Calculated properties

When the Si dangling bond backed by Si_2O, with added SH, in the interface region of HfO2 on a Si(001) substrate (distance from interface 2 0.6 Å, within Si, underside (001) face adjoining HfO2) is calculated with r²SCAN (remark: one site in one model; the site was built around H, so may be tight; a lower structure may be missing; the passivant also bonds to other atoms; not checked against measurements), the binding energy (positive if bound) relative to a free SH radical (charge 0 before and after) is 3.33 eV, the binding energy (positive if bound) relative to a free SH radical (Fermi level at the VBM of Si) is 3.33 eV, the binding energy (positive if bound) relative to a free SH radical (Fermi level at mid-gap of Si) is 3.33 eV and the binding energy (positive if bound) relative to a free SH radical (Fermi level at the CBM of Si) is 3.32 eV.

When a Ge dangling bond (backed by two Si and one Ge) with added SH near the interface of SiO2 on relaxed Si0.5Ge0.5(001) (0.9 Å from interface 1 on the Si0.5Ge0.5 side) is calculated with r²SCAN (remark: one site in one model; the site was built around H, so may be tight; a lower structure may be missing; not checked against measurements), the binding energy (positive if bound) relative to a free SH radical (charge 0 before and after) is 2.57 eV, the binding energy (positive if bound) relative to a free SH radical (Fermi level at the VBM of Si0.5Ge0.5) is 2.57 eV, the binding energy (positive if bound) relative to a free SH radical (Fermi level at mid-gap of Si0.5Ge0.5) is 2.36 eV and the binding energy (positive if bound) relative to a free SH radical (Fermi level at the CBM of Si0.5Ge0.5) is 2.06 eV.